{"compound": "cobalt silicide CoSi2", "space_group": "I4/mmm, tetragonal", "method": "MACE-MPA-0 (machine-learned potential)", "energy relative to the fluorite phase [meV/atom]": 388.4}
{"compound": "anatase-type ZrO2", "method": "rSCAN", "remark": "doubtful: it includes the strain energy of another functional's geometry", "energy relative to the fluorite phase [meV/atom]": -7.48}
{"compound": "monoclinic HfO2", "space_group": "P21/c", "method": "GGA-PBE", "energy relative to the fluorite phase [meV/atom]": -80.35}
{"compound": "cerium oxide CeO2", "space_group": "I41/amd, tetragonal", "method": "r²SCAN", "energy relative to the fluorite phase [meV/atom]": 197.4}